Simulation summary

## Hf₂CuO₅ (space group Pc)
DFT-r2SCAN results
highest magnetic moment on any atom: 0.61 μ_B
magnetisation μ0M: 0.00 T
energy by which FM order is favored over the best competing order: -63 meV per magnetic atom

## VNbSrKO₆ (space group I4₁22)
DFT-r2SCAN results
remark: the magnetic order is undecided
highest magnetic moment on any atom: 0.99 μ_B
magnetisation μ0M: 0.10 T
absolute spin polarisation at the Fermi level: 100 %
energy by which FM order is favored over the best competing order: 4 meV per magnetic atom

## CsV2As2 (space group I4/mmm)
DFT-r2SCAN results
highest magnetic moment on any atom: 1.37 μ_B
magnetisation μ0M: 0.00 T
absolute spin polarisation at the Fermi level: 0.00 %
energy by which FM order is favored over the best competing order: -69 meV per magnetic atom

## Ga₂Fe₅MnN₈ (space group P-42m)
DFT-r2SCAN results
highest magnetic moment on any atom: 3.29 μ_B
magnetisation μ0M: 0.07 T
absolute spin polarisation at the Fermi level: 100 %
energy by which FM order is favored over the best competing order: -517.4 meV per magnetic atom

## Tc₃La₂O₉ (space group P-3c1)
DFT-HSE06 results
highest magnetic moment on any atom: 1.64 μ_B
magnetisation μ0M: 0.00 T
energy by which FM order is favored over the best competing order: -281 meV per magnetic atom

## NbScSe₄ (space group P1)
r²SCAN+rVV10 results
remark: the magnetic order is undecided
highest magnetic moment on any atom: 0.55 μ_B
magnetisation μ0M: 0.03 T
absolute spin polarisation at the Fermi level: 10 %

## Nb2Se5 (space group P21/m)
r²SCAN+rVV10 results
remark: the magnetic order is undecided
highest magnetic moment on any atom: 0.54 μ_B
magnetisation μ0M: 0.06 T
absolute spin polarisation at the Fermi level: 51 %
energy by which FM order is favored over the best competing order: 0.0 meV per magnetic atom

## In₂FeSe₃S (space group P1)
r²SCAN+rVV10 results
highest magnetic moment on any atom: 2.91 μ_B
magnetisation μ0M: 0.00 T
absolute spin polarisation at the Fermi level: 0.00 %

## VTe₂ (vanadium(IV) telluride) (space group C2/m)
r²SCAN+rVV10 results
remark: the magnetic order is undecided
highest magnetic moment on any atom: 1.55 μ_B
magnetisation μ0M: 0.20 T
absolute spin polarisation at the Fermi level: 57 %
energy by which FM order is favored over the best competing order: 2.3 meV per magnetic atom

## CoFeTi₂Si (space group C2/m)
DFT-r2SCAN results
remark: the magnetic order is undecided
highest magnetic moment on any atom: 2.21 μ_B
magnetisation μ0M: 0.21 T
absolute spin polarisation at the Fermi level: 2 %

## CdCoS2 (space group R3m)
DFT-r2SCAN results
highest magnetic moment on any atom: 2.35 μ_B
magnetisation μ0M: 0.00 T
energy by which FM order is favored over the best competing order: -82 meV per magnetic atom

## RbNaRuO4 (space group Pnna)
DFT-r2SCAN results
highest magnetic moment on any atom: 0.81 μ_B
magnetisation μ0M: 0.00 T
energy by which FM order is favored over the best competing order: -50 meV per magnetic atom

## SiN₂O₇ (space group P-1)
r²SCAN+rVV10 results
remark: the magnetic order is undecided
highest magnetic moment on any atom: 0.57 μ_B
magnetisation μ0M: 0.09 T
energy by which FM order is favored over the best competing order: 0.0 meV per magnetic atom

## Nb₁₁MnO₁₂ (space group I4/mmm)
DFT-r2SCAN results
highest magnetic moment on any atom: 3.54 μ_B
magnetisation μ0M: 0.00 T
absolute spin polarisation at the Fermi level: 0.00 %
energy by which FM order is favored over the best competing order: -14 meV per magnetic atom

## Nb2Fe (space group Cmmm)
DFT-r2SCAN results
highest magnetic moment on any atom: 2.54 μ_B
magnetisation μ0M: 0.00 T
absolute spin polarisation at the Fermi level: 0.00 %
energy by which FM order is favored over the best competing order: -18 meV per magnetic atom

## V₂BaSb₂ (space group Pnma)
DFT-r2SCAN results
highest magnetic moment on any atom: 2.61 μ_B
magnetisation μ0M: 0.49 T
absolute spin polarisation at the Fermi level: 100 %
energy by which FM order is favored over the best competing order: 64 meV per magnetic atom

## Mn₃SrO₄ (space group P-43m)
r²SCAN+U results
highest magnetic moment on any atom: 4.04 μ_B
magnetisation μ0M: 0.00 T
energy by which FM order is favored over the best competing order: -106 meV per magnetic atom

## HfMnLaO₅ (space group Pc)
r²SCAN+U results
highest magnetic moment on any atom: 3.35 μ_B
magnetisation μ0M: 0.00 T
energy by which FM order is favored over the best competing order: -4 meV per magnetic atom

## Nb5Fe4Pd (space group C2/m)
DFT-PBEsol results
highest magnetic moment on any atom: 1.62 μ_B
magnetisation μ0M: 0.35 T
absolute spin polarisation at the Fermi level: 15 %
energy by which FM order is favored over the best competing order: 7 meV per magnetic atom

## FeMn (space group P4/nmm)
DFT-r2SCAN results
highest magnetic moment on any atom: 3.45 μ_B
magnetisation μ0M: 0.00 T
absolute spin polarisation at the Fermi level: 0.00 %
energy by which FM order is favored over the best competing order: -137 meV per magnetic atom

## Tc₂NaKO₆ (space group P4/mmm)
DFT-r2SCAN results
highest magnetic moment on any atom: 0.69 μ_B
magnetisation μ0M: 0.00 T
absolute spin polarisation at the Fermi level: 0.00 %
energy by which FM order is favored over the best competing order: -30 meV per magnetic atom

## Ti₅Si₂O (space group Pnma)
DFT-r2SCAN results
remark: the magnetic order is undecided
highest magnetic moment on any atom: 0.54 μ_B
magnetisation μ0M: 0.00 T
absolute spin polarisation at the Fermi level: 0.00 %
energy by which FM order is favored over the best competing order: -3 meV per magnetic atom

## CrO (chromous oxide) (space group P4₂/mmc)
r²SCAN+U results
highest magnetic moment on any atom: 2.87 μ_B
magnetisation μ0M: 0.00 T
energy by which FM order is favored over the best competing order: -275 meV per magnetic atom

## BaFeTe3 (space group P1)
DFT-r2SCAN results
highest magnetic moment on any atom: 3.11 μ_B
magnetisation μ0M: 0.00 T
energy by which FM order is favored over the best competing order: -73 meV per magnetic atom

## CoSbF₆ (space group P4/mmm)
r²SCAN+U+rVV10 results
highest magnetic moment on any atom: 2.89 μ_B
magnetisation μ0M: 0.00 T
absolute spin polarisation at the Fermi level: 0.00 %
energy by which FM order is favored over the best competing order: -32 meV per magnetic atom

## Mn₇Nb₄Zr₂ (space group R-3m)
DFT-r2SCAN results
highest magnetic moment on any atom: 3.28 μ_B
magnetisation μ0M: 0.00 T
absolute spin polarisation at the Fermi level: 0.00 %

## IrRuTeO₆ (space group P312)
r²SCAN+rVV10 results
highest magnetic moment on any atom: 0.59 μ_B
magnetisation μ0M: 0.12 T
absolute spin polarisation at the Fermi level: 92 %
energy by which FM order is favored over the best competing order: 8 meV per magnetic atom

## FeNiCuKrS₄ (space group C2/m)
r²SCAN+rVV10 results
highest magnetic moment on any atom: 3.24 μ_B
magnetisation μ0M: 0.00 T
absolute spin polarisation at the Fermi level: 0.00 %
energy by which FM order is favored over the best competing order: -267 meV per magnetic atom

## Mn₂NiLaN₃ (space group Immm)
DFT-r2SCAN results
highest magnetic moment on any atom: 3.11 μ_B
magnetisation μ0M: 0.00 T
absolute spin polarisation at the Fermi level: 0.00 %
energy by which FM order is favored over the best competing order: -131 meV per magnetic atom

## GaMn₂Ti₂C₃ (space group P6₃/mmc)
DFT-r2SCAN results
highest magnetic moment on any atom: 2.11 μ_B
magnetisation μ0M: 0.00 T
absolute spin polarisation at the Fermi level: 0.00 %
energy by which FM order is favored over the best competing order: -27 meV per magnetic atom

## Os2FeSi (space group Fm-3m)
DFT-r2SCAN results
highest magnetic moment on any atom: 3.19 μ_B
magnetisation μ0M: 0.91 T
absolute spin polarisation at the Fermi level: 81 %
energy by which FM order is favored over the best competing order: 18.6 meV per magnetic atom

## V₂SiO₆ (space group C2/m)
r²SCAN+U results
remark: the magnetic order is undecided
highest magnetic moment on any atom: 0.74 μ_B
magnetisation μ0M: 0.22 T
energy by which FM order is favored over the best competing order: 0.0 meV per magnetic atom